compound; symmetry; case; theory; remark; result
Ca replacing a host Li atom at the 180° domain wall lying in the (11-20) plane of ferroelectric LiNbO3 (R3c); -; on the Y wall with the defect in charge state +1 at (0.25, 0.25, 0.25) of the paraelectric parent's rhombohedral cell, one defect every 82 Å² of wall; r2SCAN+rVV10; "not checked against measurements; uncorrected for its images' field, which can attract the wall"; "binding energy to the wall (positive if they attract) 0.037 eV; size of its energy difference between the two domains 0.000 eV"
VSi2; P6222; 0.2 at.% excess V; RPBE + transition-state theory with r2SCAN vibrations; "the same calculation in r2SCAN missed its lab check on diffusion in compounds; leaves out a mechanism that could be faster; a lower path may exist"; "Arrhenius activation energy at 300 °C of the net-transport (not tracer) diffusivity of Si (in the basal plane) 1.83 eV; log10 of the net-transport (not tracer) diffusivity of Si in cm²/s at 100 °C (in the basal plane) -27.2; log10 of the net-transport (not tracer) diffusivity of Si in cm²/s at 300 °C (in the basal plane) -18.6; log10 of the net-transport (not tracer) diffusivity of Si in cm²/s at 400 °C (in the basal plane) -16.2"
aluminum at a Σ3 (110) twist grain boundary in body-centered cubic molybdenum; -; sitting substitutionally on Mo positions, solute excess counted as 4.75 solute atoms per nm²; r2SCAN + Landauer transport; "this method missed its lab check on pure metals' clean boundaries; the solute hardly binds there; the solute's site lies off the boundary plane; may not be converged"; "specific resistance added to the clean boundary's 0.384 fΩ m²; specific resistance 1.14 fΩ m²; mean electron reflection probability 57.0 %; Landauer conductance per area 0.4980 ×10¹⁵ S/m²"
amorphous In-Ga-Zn oxide (In:Ga:Zn = 4:2:3); -; "O atom (of a hydroxyl; neighbours Zn at 1.97 Å (which has 4 O), In at 2.15 Å (5 O), Zn at 2.24 Å (4 O); H at 1.005 Å; 1.0 Å from the defect) at interstitial H (charge +1; as a hydroxyl; nearest metals Zn at 2.4 Å, In at 2.5 Å, Zn at 2.6 Å, In at 2.7 Å and Ga at 3.0 Å), 1 eV broadening, energy scale calibrated to ZnO's measured peak"; LAK with a full core hole on r2SCAN geometries; "such values missed their lab check; a learned potential made the glass"; "onset of the O K-edge absorption (where the cross-section reaches 0.25 Mb) 533.35 eV; centroid of the O K-edge absorption (over 528 to 548 eV) 539.47 eV; peak energy of the O K-edge absorption (1st of 2 peaks) 538.3 eV; peak energy of the O K-edge absorption (2nd of 2 peaks) 540.1 eV"
Al-terminated NiAl(100) with an adlayer of N atoms; -; simulation cell of 1.0 nm² in the surface plane; RPBE//rev-vdW-DF2; not checked against measurements; "mean formation energy per adsorbate (1.0 per nm², against N2(g)) -1.04 eV; mean formation energy per adsorbate (4.0 per nm², against N2(g)) -1.07 eV"
the reaction Al(CH2CHCH2)Cl* → Al(CH2CHCH2)* + Cl* on Al/Ir-terminated IrAl(110); -; -; rev-vdW-DF2; this method missed its lab check; activation barrier from the adsorbed reactant 0.90 eV
low-density a-InGaZnO4 (ρ = 5.53 g/cm³); -; "In atom (neighbours O at 2.05, 2.06, 2.08 and 2.09 Å; nearest metal In at 3.21 Å; 2.26 Å from the defect) at an O vacancy (charge +1; the missing O was bonded to 1 In, 1 Ga and 1 Zn; nearest metals Ga at 1.7 Å, Zn at 1.9 Å, In at 2.3 Å, Ga at 2.8 Å and Ga at 3.3 Å)"; HSE06 on r2SCAN geometries; "a learned potential made the glass; this form is never the stable one in HSE06"; "net s spin on the atom (in its PAW sphere) 0.006 electrons; net p spin on the atom (in its PAW sphere) 0.004 electrons; net d spin on the atom (in its PAW sphere) 0.003 electrons"
single Cl-for-O substitution in an amorphous oxide with cation composition In:Ga:Zn = 10:1:1; -; at an O site originally bonded to In at 2.08 Å, Zn at 2.09 Å, In at 2.11 Å, In at 2.52 Å, Fermi level at the conduction band minimum, against ½Cl2 and ½O2; HSE06 (relaxed in HSE06); "a learned potential made the glass; not checked against measurements; one site in one model; may include the glass's own relaxation"; formation energy (charge +1) 0.85 eV